DFT results

## Fe2Ge3 (P-4c2, tetragonal)
r2SCAN results
ρ_calc: 7.82 g cm⁻³
energy above the lowest-energy combination of other phases: 144 meV/atom
atomization energy per atom: 4.09 eV/atom

## GaSbTe (Pnma, orthorhombic)
rev-vdW-DF2 results
ρ_calc: 5.71 g cm⁻³
energy above the lowest-energy combination of other phases: 37 meV/atom

## CsInSb4 (C2/c, monoclinic)
r²SCAN+rVV10 results
ρ_calc: 5.05 g cm⁻³
atomization energy per atom: 2.72 eV/atom

## Ag2AsS3 (Cm)
r2SCAN results
ρ_calc: 4.79 g cm⁻³
energy above the lowest-energy combination of other phases: 27 meV/atom
atomization energy per atom: 3.04 eV/atom

## TiW2C3 (P-3m1, trigonal)
r2SCAN results
ρ_calc: 12.18 g cm⁻³
energy above the lowest-energy combination of other phases: 244 meV/atom
atomization energy per atom: 7.47 eV/atom
density of states at the Fermi level: 0.45 per eV per atom

## Sr2Bi2ZnTi3O12 (Cm)
r2SCAN results
ρ_calc: 6.16 g cm⁻³
atomization energy per atom: 5.57 eV/atom

## fluorite CdF2 (Fm-3m, cubic)
r2SCAN results
ρ_calc: 6.38 g cm⁻³
energy above the lowest-energy combination of other phases: -860 meV/atom
atomization energy per atom: 3.44 eV/atom
experiment: density 6.382 g/cm³ (293 K, given as specific gravity), cohesive energy 229.8 kcal/mol

## BaS7 (C2)
r2SCAN results
ρ_calc: 2.61 g cm⁻³
atomization energy per atom: 3.44 eV/atom